When HI* → H* + I* on C₆H₆-precovered Mo(110) (1.7 C₆H₆/nm²) (periodic surface cell of 1.75 square nanometres) is calculated with harmonic transition-state theory on r²SCAN+rVV10//rev-vdW-DF2 (remark: the same calculation in rev-vdW-DF2 missed its lab check on clean surfaces' barriers; any barrier to entering the layer is left out), the log10 of the reaction probability per collision from the gas (300 °C, if the layer doesn't block it) is 0.0.